Calculations on orthorhombic PbHfO4 (No. 65) with GGA-PBEsol yield a computed band gap of 0.9 eV. Calculations on orthorhombic CdSr2P2 (No. 36) with PET-MAD-S 1.6 (machine-learned potential) yield a Voigt–Reuss–Hill shear modulus of 30.12 GPa, an isotropic Young's modulus in the Voigt–Reuss–Hill (VRH) scheme of 74.29 GPa, a ν_VRH of 0.233, a polycrystalline P-wave velocity of 4.487 km/s, a shear sound speed (polycrystalline) of 2.647 km/s and a Debye temperature (elastic) of 291.0 K. Calculations on C49 zirconium disilicide (-1.5% uniaxial strain parallel to [100]) with MS-B86bl yield a computed band gap of 0.0 eV. In the lab, unstrained ZrSi2 (Cmcm) shows a band gap of 0 eV (metallic, no gap). With HSE, we obtain for monoclinic GeSiO4 (No. 13) a computed band gap of 5.4 eV.